Task: estimate the LAK on r2SCAN geometries result for an O atom (bonded to 1 In, 1 Ga and 1 Zn; 2.95 Å from the defect) at interstitial H (charge -1; as H on metal; nearest metals Zn at 1.6 Å, Zn at 1.8 Å, Ga at 2.8 Å, Ga at 3.0 Å and In at 3.1 Å) in amorphous InGaZnO₄ generated with a cooling rate of 3 K/ps (remark: such values missed their lab check; a learned potential made the glass; usually not the lowest form at this charge).
Answer: ¹⁷O quadrupole coupling constant (C_Q) 2.99 MHz